Simulation summary

Task: estimate the SevenNet-l3i5 (machine-learned potential) result for Ba3Sr3Pb2O2 (P-4m2).
Answer: bulk modulus 35 GPa

Task: estimate the optB88-vdW result for PtPdGeSi (Pmn21) (remark: doubtful: it includes the strain energy of another functional's geometry).
Answer: formation enthalpy -0.4 eV per atom